## a-InGaZnO₄ at a low density of 5.24 g/cm³, In atom (with a share of the trapped electrons; neighbours O at 2.10, 2.12 and 2.15 Å; nearest metal Ga at 2.60 Å; 4.62 Å from the defect) at interstitial H (charge -1; as a hydroxyl; nearest metals Ga at 2.5 Å, In at 2.6 Å, In at 2.8 Å, In at 2.8 Å and In at 3.1 Å)
LAK on r²SCAN geometries results
remark: such values missed their lab check, which had only other elements; a learned potential made the glass; metals trap two of the electrons, and in HSE06 such forms are almost never as stable as charge +1
indium-115 quadrupolar coupling C_Q: -334 MHz
quadrupole asymmetry parameter η: 0.77

## tantalum(III) nitride (TaN) (P-6m2, #187), randomly distributed substitutional O on N sites, 2.9 defects per 100 lattice sites, i.e. 6% of the N sublattice
GGA-PBEsol results
typical nearest-neighbour O–O separation: 4.67 Å
typical nearest-neighbor distance from O to N: 2.87 Å
typical nearest-neighbor distance from O to Ta: 2.23 Å
typical nearest-neighbour N–N separation: 2.88 Å
typical nearest-neighbor distance from N to Ta: 2.20 Å
typical nearest-neighbour Ta–Ta separation: 2.86 Å

## 4H-carborundum, Ru interstitial migration, path: the lowest for long-range travel within one plane, charge +2
r²SCAN results
remark: not checked against measurements
migration barrier: 3.31 eV

## a-SiO₂ (4.1 OH/nm²), C atom (in C11H24HfN3; bonded to 3 H and N; one of 6 alike) of reacted HfCp(NMe2)3 (turned into C11H24HfN3 (with H from the slab, on O)), areal coverage of 0.69 per square nanometer
PBEsol ΔSCF on r²SCAN+rVV10 geometries results
remark: not checked against measurements; one small patch, and a learned potential made the glass; the surface is metastable, as it has a lower form; other products may be lower
C 1s CLS (reference: C bonded to 3 H and 1 N in CpHf(NMe2)3 gas): -0.35 eV

## titanium monosilicide (TiSi) (Pnma, #62), H interstitial migration, parallel to [010] (direction of maximum diffusivity), quantum tunneling not included
RPBE + harmonic transition-state theory on rescaled r²SCAN geometries and vibrations results
remark: not checked against measurements
log₁₀ D (D in m²/s) at 100 °C: -14.7
log₁₀ D (D in m²/s) at 400 °C: -10.8
log₁₀ D (D in m²/s) at 800 °C: -9.0
Arrhenius activation energy E_a of diffusion at 400 °C: 0.65 eV
log₁₀[D₀/(m² s⁻¹)] at 400 °C: -5.9

## β-Si3N4(0001) with 6.0 NH2 and 6.0 NH per nm², band of the Si-N stretch of NH2 bonded to Si (mixed with the motion of the slab's own bonds; 3 modes per cell) at the reacting site before the step N-H* + Hf(NEtMe)4 → N-Hf(NEtMe)3* + HNEtMe, 1.5 nm² cell
r²SCAN+rVV10 results
remark: such values missed their lab check in r2SCAN+rVV10
intensity-weighted ⟨ν̃_harm⟩: 832 cm^-1
harmonic band position after H → D exchange: 789 cm^-1

## HfZrO4 (Pc), Co on Hf's site, net spin 2 μB at charge +1 and 3 μB at charge 0, in a metastable form at charge 0
HSE results
remark: the same atoms are lower as another defect
(0/+) CTL above the VBM: 0.95 eV
(0/+) CTL below the CBM: 4.67 eV

## reaction Ru(C6H6)(chd)* → Ru(cyclo[CH2CHCHCHCHCH])(C6H6)* + H* on Ru(0001) precovered with 7.5 O per nm², 1.59 nm² cell, chd: 1,3-cyclohexadiene
rev-vdW-DF2 results
remark: this method missed its lab check on clean surfaces' barriers
transition-state energy relative to the adsorbed reactant: 1.27 eV
change in apparent activation energy relative to the clean surface, both measured from the gas phase: 0.35 eV

## dissociative electron attachment to gas-phase WH₂Cl yielding WH₂⁻ + Cl
CCSD(T)//ωB97X-D3(BJ) results
remark: not checked against measurements
thermochemical onset at 0 K: 3.61 eV

## amorphous oxide with a metal composition of In:Ga:Zn = 3:1:1, O atom (bonded to 3 In and 1 Ga; to 2 In and 1 Ga without the defect; 2.35 Å from the defect) at interstitial H (charge -1; as H on metal; nearest metals Ga at 1.6 Å, Ga at 2.1 Å, Ga at 3.1 Å, In at 3.2 Å and In at 3.2 Å)
LAK on r²SCAN geometries results
remark: such values missed their lab check; a learned potential made the glass; usually not the lowest form at this charge
¹⁷O NMR quadrupolar coupling parameter C_Q: -3.19 MHz

## gaseous TiMeCl, name: chloro(methyl)titanium
ωB97X-D3(BJ) results
Ti partial atomic charge (Hirshfeld): 0.50 e
Hirshfeld charge on the CH₃ ligand: -0.23 e
Cl partial atomic charge (Hirshfeld): -0.27 e
Ti Hirshfeld spin population: 1.96
Hirshfeld spin population on CH₃: 0.02
Cl Hirshfeld spin population: 0.02

## bare bixbyite In2O3(111), reaction In* + 3 HCl(g) + DME(g) → In vacancy holding 3 H + InCl3(DME)(g) (DME = 1,2-dimethoxyethane) at a top In atom (originally bonded to 5 O), 1.78 nm² cell
ωB97M-V//r²SCAN+rVV10 results
remark: not checked against measurements; the last uptake includes an O atom's return to its site
overall reaction energy, normalised to the number of atoms removed: -2.64 eV